First-principles data

Formula, Symmetry, Method, Mean distance from the Ag site to its first shell of neighbours [Å]
Ag₅In₄Ni, C2/m, r2SCAN, 2.876
Y2Ag6Al, C2/m, r2SCAN, 2.950
Ag₈Al₂P, C2/m, r2SCAN, 2.878